Simulation summary

We ran DFT-PBEsol on Fe14CoCd (Cmmm) (+1.2% biaxial strain in the (001) plane) and found that its volume is 11.6 A^3/atom.